When boron-doped silicon (2×10¹⁸ cm⁻³) topped by 40 nm doped with phosphorus to 4×10²⁰ cm⁻³, after a drive-in of 0.001 s at 1165 °C is calculated with PBEsol, the sheet resistivity is 132 Ω/sq and the active surface dopant concentration Ns is 30.6 10¹⁹ cm⁻³.